First-principles data

- interstitial O defect in the near-interface region of a SiO₂/4H-SiC(1-100) stack, 0.1 Å deep in the amorphous SiO₂ measured from interface #2, number of Si bonds 3 for charge +2 e and 2 for charge -2 e: HISS (remark: one site in one model; one charge is only metastable; its rebonding leaves an atom further out short of a bond; the same calculation in HSE06 missed its lab check) Et − Ev (0/-1), 4H-SiC 3.75 eV